When interstitial B near the interface of amorphous HfO2 on amorphous InGaZn4O7 (1.3 Å into the amorphous InGaZn4O7 from interface 2, bonded to 4 O at charge +3) is calculated with TASK (remark: one site in one model; shallow levels aren't counted; includes a wider rearrangement of the stack), the charge state stable throughout the band gap of amorphous InGaZn$_{4}$O$_{7}$ is 3 e.
We ran HSE on In_i near the a-Al$_{2}$O$_{3}$/a-InGaZn$_{4}$O$_{7}$ interface (4.6 Å into the amorphous Al2O3 from interface 1, bonded to 5 O at charge +3, bonded to 1 Al + 3 O at charge +1) (remark: one site in one model; shallow levels aren't counted; includes a wider rearrangement of the stack) and found that its charge state stable throughout the band gap of amorphous InGaZn$_{4}$O$_{7}$ is 3 e.